DFT results

WMo3S4Te4 in P-6m2, Bi substituting for S (next to 3 Mo), 1 in 16 | r2SCAN+rVV10 (remark: doubtful) | total spin moment per cell 0.215 μB | highest spin moment of any atom 0.044 μB
stannite Cu2CdSiTe4, manganese incorporated on the copper sublattice, sublattice concentration 1/8 | DFT (r2SCAN) (remark: doubtful: the moment doesn't fit the electron count, so bands are partly filled on this k-mesh) | total spin moment per cell 4.368 μB | highest spin moment of any atom 4.152 μB
Ga3Al2N2As3 in Cm, #8, neutral interstitial arsenic, 40 atoms/cell | DFT (PBEsol) (remark: doubtful: the moment doesn't fit the electron count, so bands are partly filled on this k-mesh) | total spin moment per cell 0.852 μB | highest spin moment of any atom 0.117 μB
24R-SiC in R3m, #160, beryllium incorporated on the silicon sublattice (site 4 of 8), Be doping level: 12.5% | TASK (remark: doubtful) | total spin moment per cell 0.494 μB | highest spin moment of any atom 0.154 μB